| Crystal | Symmetry | System | Functional | Remark | Harmonic average of the effective mass of holes over crystal directions [mₑ] |
|---|---|---|---|---|---|
| orthorhombic AgGaSeS | I212121, No. 24 | - | LAK | - | 0.549 |
| monoclinic PdP2 | C2/c, No. 15 | - | r²SCAN | - | 0.891 |
| monoclinic Na5InSe2S2 | P21, No. 4 | uniaxial [001] strain of +1% | LDA | - | 0.515 |
| monoclinic Ba2Sb2O5 | P21/c, No. 14 | biaxially strained by +2% in the (001) plane, cell otherwise fixed | PBEsol+D3(BJ) | doubtful | 1.355 |
| trigonal ordered Ga0.5Al0.5Sb | P3m1, No. 156 | uniaxial [11-20] strain of +1.5% | PBE+D3 | - | 0.089 |
| LiBeAs | P4/nmm | - | GLLB-SC | - | 0.317 |
| thortveitite (Sc2Si2O7) | C2/m | - | r²SCAN | - | 3.062 |
| tetragonal ScY2AlN4 | P-42m, No. 111 | - | GGA-PBEsol | - | 1.268 |